We ran r2SCAN+rVV10 on orthorhombic ordered TlTe0.5S1.5 [Pnma] and found that its density ρ is 6.44 g/cm^3, its formation energy ΔEcp relative to the most competing phases is -34 meV per atom and its cohesive energy is 3.02 eV/atom.
Measurements on Mo2FeB2 (P4/mbm) find a density of 8.441 g/cm³. When tetragonal Mo2FeB2 [P4/mbm] is calculated with r²SCAN, the density ρ is 8.50 g/cm^3, the formation energy ΔEcp relative to the most competing phases is -32 meV per atom, the cohesive energy is 6.11 eV/atom and the N(EF) is 0.38 per eV per atom.